First-principles data

When La substituting for Sr in Sr2Au4Ge3Sb [C222] (1 in 6) is calculated with r2SCAN+SOC (remark: doubtful: it includes the strain energy of another functional's geometry), the substitution energy E_sub is -0.6 eV.

We ran DFT (r2SCAN) on an In dopant on a Sn site in monoclinic SnGe4 [C2/m] (1 out of 6) and found that its substitution energy E_sub is -0.2 eV.

We ran hybrid DFT (HSE06) on an In dopant on a Ge site in tetragonal YTaGe [P4/nmm] (1 out of 8) and found that its substitution energy E_sub is 1.6 eV.

We ran mBEEF on a Se dopant on an As site (site 2 of 3) in monoclinic In5AlN3As3 [Cm] (1 out of 9) (remark: doubtful: it includes the strain energy of another functional's geometry) and found that its substitution energy E_sub is -0.5 eV.

We ran hybrid DFT (HSE06) on a Zn dopant on a Sn site in orthorhombic Ba2Ga3Sn [Pmm2] (1 out of 4) and found that its substitution energy E_sub is 1.0 eV.

We ran GAM on an As substitutional (site 7 of 7) in orthorhombic silicon [P2221] (1 out of 36) (remark: doubtful: it includes the strain energy of another functional's geometry) and found that its substitution energy E_sub is 0.9 eV.

When a Sn dopant on a Ga site in tetragonal Ga2S2Se [I41md] (1 out of 12) is calculated with DFT (r2SCAN), the substitution energy E_sub is 1.9 eV.

When an Y dopant on a La site in hexagonal LaPt2Ag3 [P6/mmm] (1 out of 6) is calculated with MACE-MPA-0 (machine-learned potential), the substitution energy E_sub is 0.4 eV.

When a Sn dopant on an In site (4-fold site) in tetragonal indium monotelluride [I4/mcm] (1 out of 16) is calculated with DFT (r2SCAN) (remark: doubtful), the substitution energy E_sub is 1.1 eV.

We ran hybrid DFT (HSE06) on Se substituting for P (next to 3 Nb and 3 Ti) in TiNb3C2P2 [P3m1] (1 in 8) and found that its substitution energy E_sub is 0.3 eV.

When an In dopant on a Pb site (next to 2 S and 4 Te) in triclinic Pb6SSeTe4 [P1] (1 out of 18) is calculated with BLYP (remark: doubtful: it includes the strain energy of another functional's geometry), the substitution energy E_sub is 0.6 eV.

When a W dopant on a Sc site in rhombohedral ScHCl [R-3m] (1 out of 8) is calculated with DFT (r2SCAN) (remark: doubtful: it includes the strain energy of another functional's geometry), the substitution energy E_sub is 5.8 eV.

When a P dopant on a Se site (next to 6 Pb) in orthorhombic Pb3SnS2Se2 [Pmm2] (1 out of 8) is calculated with r2SCAN+SOC (remark: doubtful: it includes the strain energy of another functional's geometry), the substitution energy E_sub is 1.8 eV.

When S substituting for P in Ga4NPAs2 [Pmm2] (1 in 4) is calculated with DFT (PBEsol), the substitution energy E_sub is -0.3 eV.

When Hf substituting for Ta (next to 8 Ta) in Ta7Mo [C2/m] (1 in 28) is calculated with MACE-MPA-0 (machine-learned potential), the substitution energy E_sub is 0.4 eV.

When As substituting for Sn (9-fold site) in Ca2NiSn2 [C2/m] (1 in 12) is calculated with DFT (r2SCAN), the substitution energy E_sub is -1.1 eV.